{"formula": "HoTaB4", "sg": "P6/mmm", "xc": "DFT-r2SCAN", "remark": "4f moments left out", "total magnetic moment per atom [μB/atom]": 0.00}
{"formula": "Mn4FeTe5 (10-17) surface", "sg": "R-3m, rhombohedral", "xc": "DFT-r2SCAN", "E_surf [J m⁻²]": 0.47}
{"formula": "theta-Ni2Si", "sg": "P63/mmc", "xc": "DFT-r2SCAN", "G [GPa]": 68, "elastic modulus [GPa]": 186, "experiment": "Ni2Si (Pnma): Young's modulus 160.88 GPa"}
{"formula": "ScWC2", "sg": "R-3m, rhombohedral", "xc": "isotropic Eliashberg theory in r2SCAN", "isotropic Migdal–Eliashberg critical temperature [K]": 16.7}